Compound & Space group & System & Functional & Remark & Result \\
\hline
ScBAs2 & Cm & +3% biaxial strain in the (001) plane, other dimensions held & GGA-PBE & - & average nearest-neighbor distance ⟨dNN⟩ 2.265 angstrom; minimum first-shell coordination distance d_min of Sc 2.598 angstrom; largest Sc–ligand distance in the first coordination shell 3.550 angstrom \\
HfGeSi2O8 & I-4m2 & on the lattice of HfSnSi2O8 & GGA-PBE & - & average nearest-neighbor distance ⟨dNN⟩ 1.743 angstrom; average nearest-neighbor distance at the 8-coordinate Ge site 2.180 angstrom \\
AgSbSe2 & P4/mmm & +1.5% uniaxial strain along [110], other dimensions held & r²SCAN & - & average nearest-neighbor distance ⟨dNN⟩ 2.811 angstrom; minimum first-shell coordination distance d_min of Ag 2.811 angstrom; largest Ag–ligand distance in the first coordination shell 2.935 angstrom \\
TaNbC2 & R-3m & on the lattice of HfTaC2 & GGA-PBEsol & - & average nearest-neighbor distance ⟨dNN⟩ 2.252 angstrom; average nearest-neighbor distance at the 6-coordinate Nb site 2.271 angstrom \\
InSbSe2Te & - & 2D form, on the lattice of BiSbSe2Te & GGA-PBEsol & - & average nearest-neighbor distance ⟨dNN⟩ 2.818 angstrom; vertical distance between the top and bottom atoms 6.694 angstrom; average nearest-neighbor distance at the 6-coordinate In site 2.902 angstrom \\
Mo2WTa2 & Fmmm & +1.6% uniaxial strain along [001], other dimensions held & GGA-PBEsol & - & average nearest-neighbor distance ⟨dNN⟩ 2.744 angstrom; minimum first-shell coordination distance d_min of Mo 2.691 angstrom; largest Mo–ligand distance in the first coordination shell 3.230 angstrom \\
GaInS3 & Cm & on the lattice of InGaSe3 & LDA & - & average nearest-neighbor distance ⟨dNN⟩ 2.450 angstrom; mean distance between the S site and its first-shell neighbors 2.552 angstrom \\
BiAlO3 & Pm-3m & on the lattice of TiBiO3 & GGA-PBE & - & average nearest-neighbor distance ⟨dNN⟩ 2.147 angstrom; average nearest-neighbor distance at the 6-coordinate Al site 1.983 angstrom \\
GaCuS2 & I-42d & on the lattice of CuGaSe2 & GGA-PBE & - & average nearest-neighbor distance ⟨dNN⟩ 2.441 angstrom; average nearest-neighbor distance at the 4-coordinate S site 2.447 angstrom \\
Sn2Ge2SeTe3 & - & 2D form, +0.8% biaxial strain in its plane & rev-vdW-DF2 & - & average nearest-neighbor distance ⟨dNN⟩ 2.790 angstrom; vertical distance between the top and bottom atoms 8.771 angstrom; minimum first-shell coordination distance d_min of Se 2.733 angstrom; largest Se–ligand distance in the first coordination shell 2.886 angstrom \\
InScBaSi2 & Cmmm & +2.4% biaxial strain in the (001) plane, other dimensions held & GGA-PBE & - & average nearest-neighbor distance ⟨dNN⟩ 2.831 angstrom; minimum first-shell coordination distance d_min of Sc 2.813 angstrom; largest Sc–ligand distance in the first coordination shell 2.890 angstrom \\
PbCsBr2I & Pmmm & on the lattice of CsPbCl2I & GGA-PBE & - & average nearest-neighbor distance ⟨dNN⟩ 3.186 angstrom; average nearest-neighbor distance at the 2-coordinate Br site 2.953 angstrom \\
Hg4S3Te & I-42m & +2.4% biaxial strain in the (001) plane, other dimensions held & GGA-PBEsol & - & average nearest-neighbor distance ⟨dNN⟩ 2.627 angstrom; minimum first-shell coordination distance d_min of Te 2.796 angstrom; largest Te–ligand distance in the first coordination shell 2.823 angstrom \\
Zn2MgO3 & Imm2 & +3.6% shear strain between [001] and [100] & GGA-PBE & - & average nearest-neighbor distance ⟨dNN⟩ 1.989 angstrom; minimum first-shell coordination distance d_min of O 1.974 angstrom; largest O–ligand distance in the first coordination shell 2.016 angstrom \\
SnSi4 & Cm & +2.4% biaxial strain in the (001) plane, other dimensions held & GGA-PBEsol & - & average nearest-neighbor distance ⟨dNN⟩ 2.421 angstrom; minimum first-shell coordination distance d_min of Sn 2.549 angstrom; largest Sn–ligand distance in the first coordination shell 2.616 angstrom \\
TiHfSr2O6 & Amm2 & +3% biaxial strain in the (001) plane, other dimensions held & r²SCAN & - & average nearest-neighbor distance ⟨dNN⟩ 2.093 angstrom; largest Ti–ligand distance in the first coordination shell 1.980 angstrom \\
2H-Si & - & +3.6% biaxial strain in the (0001) plane, other dimensions held & GGA-PBEsol & - & average nearest-neighbor distance ⟨dNN⟩ 2.394 angstrom; minimum first-shell coordination distance d_min of Si 2.394 angstrom; largest Si–ligand distance in the first coordination shell 2.414 angstrom \\
HfSSe & - & 2D form, -0.5% biaxial strain in its plane & GGA-PBEsol & - & average nearest-neighbor distance ⟨dNN⟩ 2.564 angstrom; vertical distance between the top and bottom atoms 3.027 angstrom; minimum first-shell coordination distance d_min of S 2.520 angstrom; largest S–ligand distance in the first coordination shell 2.520 angstrom \\
PtInSn & F-43m & +3.6% uniaxial strain along [001], other dimensions held & GGA-PBEsol & - & average nearest-neighbor distance ⟨dNN⟩ 2.807 angstrom; minimum first-shell coordination distance d_min of In 2.807 angstrom; largest In–ligand distance in the first coordination shell 2.807 angstrom \\
LiAgB2Si2 & P-3m1 & on the lattice of LiCuB2Si2 & GGA-PBE & - & average nearest-neighbor distance ⟨dNN⟩ 2.213 angstrom; average nearest-neighbor distance at the 12-coordinate Ag site 2.831 angstrom \\
Cu3Ba2LuO6 & P4/mmm & +2.4% uniaxial strain along [001], other dimensions held & r²SCAN & - & average nearest-neighbor distance ⟨dNN⟩ 2.074 angstrom; minimum first-shell coordination distance d_min of Cu 1.812 angstrom; largest Cu–ligand distance in the first coordination shell 1.922 angstrom \\
GaN & - & +5.4% shear strain between [0001] and [11-20] & GGA-PBE & - & average nearest-neighbor distance ⟨dNN⟩ 1.958 angstrom; minimum first-shell coordination distance d_min of N 1.958 angstrom; largest N–ligand distance in the first coordination shell 1.980 angstrom \\
AuCoFe2 & P4/mmm & -4.5% biaxial strain in the (110) plane, other dimensions held & GGA-PBE & doubtful & average nearest-neighbor distance ⟨dNN⟩ 2.402 angstrom \\
NdTlTe2 & R-3m & on the lattice of CsNdTe2 & GGA-PBEsol & - & average nearest-neighbor distance ⟨dNN⟩ 3.333 angstrom; average nearest-neighbor distance at the 6-coordinate Tl site 3.694 angstrom \\